With HSE06+D3, we obtain for orthorhombic AgNCO (Cmcm) (+1% biaxial strain in the (100) plane) (remark: doubtful: it relaxed to a cell whose proportions differ from the given one's by over 8%; without LO-TO splitting) a highest-frequency Γ mode without LO–TO splitting of 2290 cm^-1. With Stillinger-Weber (force field), we obtain for rhombohedral CdZn₄SeTe₄ (R3m) (-2.4% biaxial strain in the (10-10) plane) (remark: without LO-TO splitting) a highest-frequency Γ mode without LO–TO splitting of 306 cm^-1. With DFT (PBEsol), we obtain for monoclinic Ag₂Na₃H₅ (C2/m) (on the lattice of K2Na3H5) (remark: without LO-TO splitting) a highest-frequency Γ mode without LO–TO splitting of 1276 cm^-1. Calculations on Zr3Pt2RhZn3 (P-62m) with PET-OMAD-S (machine-learned potential) (remark: without LO-TO splitting) yield a highest-frequency Γ mode without LO–TO splitting of 223 cm^-1. Calculations on trigonal PtIr₂ (P3̄m1) with PET-OMAD-S (machine-learned potential) (remark: without LO-TO splitting) yield a highest-frequency Γ mode without LO–TO splitting of 191 cm^-1. With Stillinger-Weber (force field), we obtain for monoclinic Cd₃Hg₃Se₂Te₄ (Cm) (-1.2% uniaxial strain along [010]) (remark: without LO-TO splitting) a highest-frequency Γ mode without LO–TO splitting of 235 cm^-1. Calculations on rhombohedral CsNa₂RhCl₆ (R3̄) (at 8 GPa) with r2SCAN meta-GGA (remark: without LO-TO splitting) yield a highest-frequency Γ mode without LO–TO splitting of 357 cm^-1. Calculations on PbZnS2 (Pmn21) with HSE06 hybrid DFT (remark: without LO-TO splitting) yield a highest-frequency Γ mode without LO–TO splitting of 330 cm^-1.